- LiNiPdSb (P4/nmm): DFT (PBEsol) D$_{calc}$ 8.63 g cm⁻³, density of states at the Fermi energy 0.46 per eV per atom